First-principles data

We ran r2SCAN on hexagonal Hf2N2Se (P63/mmc, hexagonal) (+1.5% biaxial strain in (0001), no Poisson relaxation) and found that its strain energy is 8.633 meV/atom and its average in-plane stress (σxx + σyy)/2 (tensile > 0) is 5.951 GPa.

When cubic Cs2KCuF6 (Fm-3m, cubic) (biaxially strained by -0.8% in the (111) plane) is calculated with MACE-MPA-0 (machine-learned potential), the strain energy is 0.413 meV/atom and the average in-plane stress (σxx + σyy)/2 (tensile > 0) is -0.443 GPa.

When In2PAs (R3m) (+2% biaxial strain in the (0001) plane) is calculated with PBEsol, the strain energy is 8.016 meV/atom and the average in-plane stress (σxx + σyy)/2 (tensile > 0) is 2.335 GPa.

When PbS2 (I4/mcm) (+1.2% uniaxial strain along [100]) is calculated with PET-OMAD-S (machine-learned potential), the strain energy is 0.444 meV/atom and the axial stress under uniaxial loading (tensile positive) is 0.534 GPa.

When orthorhombic Au2ZnSiS4 (Pmn21, orthorhombic) (biaxially strained by -1.2% in the (001) plane) is calculated with PET-OMAD-S+D3(BJ) (machine-learned potential), the strain energy is 1.837 meV/atom and the average in-plane stress (σxx + σyy)/2 (tensile > 0) is -1.299 GPa.

When wurtzite SiC (uniaxial strain ε = -4.5% along [0001]) is calculated with SevenNet-0 (machine-learned potential), the strain energy is 24.99 meV/atom and the axial stress under uniaxial loading (tensile positive) is -16.59 GPa.

When monoclinic AgCuGa2Te3S (Cm, monoclinic) (biaxially strained by +1.5% in the (001) plane) is calculated with r2SCAN, the strain energy is 2.319 meV/atom and the average in-plane stress (σxx + σyy)/2 (tensile > 0) is 0.919 GPa.

We ran PBEsol on α-cristobalite SiO2 (biaxially strained by +2% in the (110) plane) and found that its strain energy is 1.486 meV/atom and its average in-plane stress (σxx + σyy)/2 (tensile > 0) is 0.782 GPa.

We ran r2SCAN on rhombohedral Ba2SrH3O3Br3 (R3, rhombohedral) (under uniaxial strain of +2% in the [11-20] direction, other dimensions fixed) and found that its strain energy is 1.687 meV/atom and its axial stress under uniaxial loading (tensile positive) is 1.261 GPa.

When low-pressure Mg3BN3 (biaxially strained by -0.75% in the (0001) plane) is calculated with PET-MAD-S 1.6 (machine-learned potential), the strain energy is 0.938 meV/atom and the average in-plane stress (σxx + σyy)/2 (tensile > 0) is -1.628 GPa.

We ran r2SCAN on trigonal Ca2SF2 (P-3m1, trigonal) (under +3% shear between [0001] and [1-100]) and found that its strain energy is 2.471 meV/atom and its stress in shear is 1.522 GPa.

We ran PBEsol on monoclinic ordered Hg0.75Zn0.25Te (Pm, monoclinic) (uniaxial strain ε = -1.2% along [100]) and found that its strain energy is 0.935 meV/atom and its axial stress under uniaxial loading (tensile positive) is -0.760 GPa.